Compound; System; Functional; Remark; Log10 of the permeability in mol/(m s Pa) (that cell's, dilute gas, 25 °C); Log10 of the permeability in mol/(m s Pa) (that cell's, dilute gas, 200 °C); Log10 of the permeability in mol/(m s Pa) (that cell's, dilute gas, 400 °C); Log10 of the permeability in mol/(m s Pa) (that cell's, dilute gas, 900 °C)
a-SiO2 after densification; one CH4 molecule, at one cell's bottleneck, in a ring of 9 Si and 9 O atoms, centred 2.17 Å from the nearest atom of the undisturbed glass, closest contact H to O 2.05 Å; transition-state theory on r²SCAN+rVV10; "not checked against measurements; the glass is a bond-switching model; uncertain by an order of magnitude or more; a real film may be far more permeable"; -62.3; -45.2; -36.4; -27.5